Computed values

Crystal	System	Functional	Remark	Result
gaseous Zr(OiPr)2	name: diisopropoxozirconium	ωB97M-V//ωB97X-D3(BJ)	a ground state's spin is unsure; spin-contaminated	2S+1 (ground state) 1
gaseous WCl5	-	ωB97M-V//ωB97X-D3(BJ)	-	multiplicity of the electronic ground state 2
gaseous ZrClBr2⁺	cation of: dibromochlorozirconium	ωB97M-V//ωB97X-D3(BJ)	-	2S+1 (ground state) 1
gaseous La(iPr-fmd)⁻	anion of: (N,N'-diisopropylformamidinato)lanthanum	ωB97M-V//ωB97X-D3(BJ)	-	2S+1 (ground state) 2
gaseous Ir(Me-amd)(chd)	Me-amd: N,N'-dimethylacetamidinato, chd: 1,3-cyclohexadiene	ωB97M-V//PBE0-D3(BJ)	-	ground-state 2S+1 1
gaseous RhCp(SMe2)	name: (cyclopentadienyl)(dimethyl sulfide)rhodium	ωB97M-V//ωB97X-D3(BJ)	a ground state's spin is unsure	2S+1 (ground state) 3
gaseous TaClBr⁻	anion of: bromochlorotantalum	ωB97M-V//ωB97X-D3(BJ)	a ground state's spin is unsure	2S+1 (ground state) 3
gaseous MoCp(OMe)2⁺	cation of: (cyclopentadienyl)dimethoxomolybdenum	ωB97M-V//ωB97X-D3(BJ)	-	2S+1 (ground state) 1
gaseous Rh(thd)	name: (2,2,6,6-tetramethyl-3,5-heptanedionato)rhodium	ωB97M-V//ωB97X-D3(BJ)	a ground state's spin is unsure; spin-contaminated	2S+1 (ground state) 1
gaseous NiCl2(C2H4)⁻	anion of: dichloro(ethylene)nickel	ωB97M-V//ωB97X-D3(BJ)	-	2S+1 (ground state) 2
gaseous SiH2N(CH3)2	-	ωB97M-V//ωB97X-D3(BJ)	-	multiplicity of the electronic ground state 2
gaseous Fe(CO)3(NMe3)⁻	anion of: tricarbonyl(trimethylamine)iron	ωB97M-V//ωB97X-D3(BJ)	spin-contaminated	2S+1 (ground state) 2
gaseous RuMeF	name: fluoro(methyl)ruthenium	ωB97M-V//ωB97X-D3(BJ)	-	2S+1 (ground state) 5
gaseous Pd(iPr-fmd)2	iPr-fmd: N,N'-diisopropylformamidinato	ωB97M-V//PBE0-D3(BJ)	-	ground-state 2S+1 1
gaseous SbI2	-	ωB97M-V//PBE0-D3(BJ)	-	ground-state 2S+1 2
gaseous ZrH2⁻	anion of: zirconium dihydride	ωB97M-V//ωB97X-D3(BJ)	-	2S+1 (ground state) 2
gaseous Ag(dmae)	dmae: 2-dimethylaminoethoxo	ωB97M-V//PBE0-D3(BJ)	-	ground-state 2S+1 1
gaseous WF3Cl2⁻	anion of: dichlorotrifluorotungsten	ωB97M-V//ωB97X-D3(BJ)	-	2S+1 (ground state) 3
gaseous Ir(MeCp)(C2H4)⁺	cation of: (ethylene)(methylcyclopentadienyl)iridium	ωB97M-V//ωB97X-D3(BJ)	-	2S+1 (ground state) 2
gaseous Bi(OMe)⁺	cation of: methoxobismuth	ωB97M-V//ωB97X-D3(BJ)	-	2S+1 (ground state) 2
gaseous Re(NMe2)⁻	anion of: (dimethylamido)rhenium	ωB97M-V//ωB97X-D3(BJ)	-	2S+1 (ground state) 6
gaseous TiCl2Br⁻	anion of: bromodichlorotitanium	ωB97M-V//ωB97X-D3(BJ)	-	2S+1 (ground state) 3
gaseous Hf(OMe)2	name: dimethoxohafnium	ωB97M-V//ωB97X-D3(BJ)	-	2S+1 (ground state) 1
gaseous Ir(SiH3)(CO)⁺	rearranged, cation of: carbonyl(silyl)iridium	ωB97M-V//ωB97X-D3(BJ)	-	2S+1 (ground state) 2
gaseous Rh(NH2)(OAc)2	name: bis(acetato)(amido)rhodium	ωB97M-V//ωB97X-D3(BJ)	-	2S+1 (ground state) 1
gaseous Zr(OMe)⁻	anion of: methoxozirconium	ωB97M-V//ωB97X-D3(BJ)	-	2S+1 (ground state) 3
gaseous As(NH2)	name: amidoarsenic	ωB97M-V//ωB97X-D3(BJ)	a ground state's spin is unsure	2S+1 (ground state) 3
gaseous Ge(NH2)2	-	ωB97M-V//PBE0-D3(BJ)	-	ground-state 2S+1 1
gaseous BFCl⁻	anion of: chlorofluoroboron	ωB97M-V//ωB97X-D3(BJ)	-	2S+1 (ground state) 1
gaseous OsOF3⁺	cation of: trifluorooxoosmium	ωB97M-V//ωB97X-D3(BJ)	-	2S+1 (ground state) 3
gaseous MnI2	-	ωB97M-V//PBE0-D3(BJ)	-	ground-state 2S+1 6
gaseous Ge(SH)3⁺	cation of: tris(sulfanyl)germanium	ωB97M-V//ωB97X-D3(BJ)	-	2S+1 (ground state) 1